First-principles data

When CaTi4N6 (Cmcm) is calculated with r2SCAN, the formation enthalpy is -1.68 eV per atom.
When La2Rh3Ir2B4 (Fmmm) is calculated with r2SCAN, the average Bader volume of La is 19.5 Å^3, the average Bader volume of Rh is 16.4 Å^3, the average Bader volume of Ir is 17.6 Å^3 and the average Bader volume of B is 8.6 Å^3.
When K3Tl3SnBr8 (R-3m) is calculated with r²SCAN+rVV10, the energy separation ΔE to the next valence band is 0.37 eV.
When Mn2CrO6 (P-31m) is calculated with r²SCAN+U, the avg. Bader charge (Mn) is 2.02 e, the avg. Bader charge (Cr) is 2.07 e and the avg. Bader charge (O) is -1.02 e.
We ran r2SCAN on Zr6Co2Au (Immm) and found that its Co–Co nearest-neighbor distance is 2.52 Å, its distance between the nearest zirconium and cobalt atoms is 2.55 Å and its distance between the nearest zirconium and gold atoms is 2.85 Å.
When RbBeBr3 (C2/m) is calculated with r²SCAN+rVV10, the avg. Bader charge (Rb) is 0.86 e, the avg. Bader charge (Be) is 1.69 e and the avg. Bader charge (Br) is -0.85 e.
When Sr8Ru3N8 (C2/m) is calculated with r2SCAN, the Sr 4d PDOS at EF (states/eV/Sr atom) is 0.39, the Ru 4d PDOS at EF (states/eV/Ru atom) is 1.06 and the N 2p PDOS at EF (states/eV/N atom) is 0.33.
When La2Zn3Si6 (Cmcm) is calculated with r2SCAN, the bulk modulus is 83 GPa.